First-principles data

gaseous Hf(NMe2)3(SH) was studied in PBE0-D3(BJ), where its dipole moment equals 2.93 D, its HOMO level equals -6.24 eV, its calculated HOMO-LUMO separation equals 5.85 eV, its zero-point energy (ZPE) equals 663.5 kJ/mol, its standard molar entropy S°_m(298 K) equals 586 J/(mol K) and its ω of the strongest IR band (harmonic) equals 2973 cm-1.
gaseous SnMe2(tBu) (name: (tert-butyl)dimethyltin) was studied in ωB97M-V without VV10//ωB97X-D3(BJ), where its dipole moment equals 0.28 D.
gaseous BiH2(iBu) was studied in PBE0-D3(BJ), where its dipole moment equals 1.23 D, its HOMO level equals -6.87 eV, its calculated HOMO-LUMO separation equals 6.41 eV, its zero-point energy (ZPE) equals 351.7 kJ/mol, its standard molar entropy S°_m(298 K) equals 383 J/(mol K) and its ω of the strongest IR band (harmonic) equals 1814 cm-1.
Within scalar-relativistic r²SCAN, an isolated pair of neutral H and Rh atoms (lowest electronic state found, positive if the Rh end is positive) is found to have a dipole moment at a separation of 1.2 Å of 1.41 D and a dipole moment at a separation of 1.3 Å of 1.59 D.